First-principles data

We ran r²SCAN+rVV10 on K₃ScPu₂S₆ (C2/m, monoclinic) and found that its average net Bader charge per K atom is 0.80 e, its average net Bader charge per Sc atom is 1.89 e, its average net Bader charge per Pu atom is 1.82 e and its average net Bader charge per S atom is -1.32 e.
When Ca₃Zn₂Ga₃ (Cmcm, orthorhombic) is calculated with r²SCAN, the electric field gradient (EFG) V_zz at zinc nuclei is 3.98 ×10²¹ V/m², the EFG asymmetry (Zn) is 0.13, the Zn quadrupolar coupling magnitude is 11.7 MHz and the highest NQR transition frequency for Zn is 3.51 MHz.
We ran r²SCAN on the 99Ru Mössbauer spectrum of Sc₆FeRu₅ (Immm, orthorhombic) and found that its ⟨δ⟩ relative to Ru metal is -0.10 mm/s.
When Sr₄Zr₃O₁₀ (Pbca, orthorhombic) is calculated with r²SCAN, the CBM effective mass is 0.76 m₀.
When Ba3Ir4Zn4 (I-43m) is calculated with r²SCAN, the calculated E_g is 0.00 eV.
When K₃Sm(BO₃)₂ (Pnma, orthorhombic) is calculated with r²SCAN (remark: 4f levels left out), the dE_g/dP is 110 meV/GPa, the calculated volumetric deformation potential of the energy gap is -6.57 eV, the calculated volume deformation potential of the minimum direct band gap is -6.57 eV and the incompressibility K is 59.8 GPa.
We ran r²SCAN+U on NiF3 (R-3) and found that its average Bader volume of Ni is 7.2 Å^3 and its average Bader volume of F is 11.9 Å^3.
We ran r²SCAN on Sr2Ni4AlGe3 (P-4m2) and found that its N_4d(E_F) of Sr in states/(eV·Sr atom) is 0.50, its N_3d(E_F) of Ni in states/(eV·Ni atom) is 0.70, its N_3p(E_F) of Al in states/(eV·Al atom) is 0.56, its N_4s(E_F) of Ge in states/(eV·Ge atom) is 0.038 and its N_4p(E_F) of Ge in states/(eV·Ge atom) is 0.53.
When Sc₂CoSi₂ (C2/m, monoclinic) is calculated with r²SCAN, the N_3d(E_F) of Sc in states/(eV·Sc atom) is 0.72, the N_3d(E_F) of Co in states/(eV·Co atom) is 0.72 and the N_3p(E_F) of Si in states/(eV·Si atom) is 0.18.
We ran r²SCAN on Ni4CoFeS8 (F-43m) and found that its electric field gradient (EFG) V_zz at nickel nuclei is -1.83 ×10²¹ V/m², its EFG asymmetry (Ni) is 0.00, its Ni quadrupolar coupling magnitude is 7.17 MHz, its highest NQR transition frequency for Ni is 3.59 MHz, its electric field gradient (EFG) V_zz at cobalt nuclei is 0.00 ×10²¹ V/m² and its electric field gradient (EFG) V_zz at iron nuclei is 0.00 ×10²¹ V/m².
When Ho2MgGe2 (P4/mbm) is calculated with r²SCAN, the Ge quadrupolar coupling magnitude is 46.1 MHz and the highest NQR transition frequency for Ge is 7.26 MHz.
When SrHf₄(PO₄)₆ (R3̄, rhombohedral) is calculated with r²SCAN, the electron effective mass m_n* (density of states) is 8.1 m₀, the N_c at 300 K is 5.8e+20 cm⁻³, the energy difference between the first and second conduction bands is 0.12 eV, the effective mass (holes) is 21 m₀, the hole DOS mass m_dh is 20 m₀ and the N_v at 300 K is 2.3e+21 cm⁻³.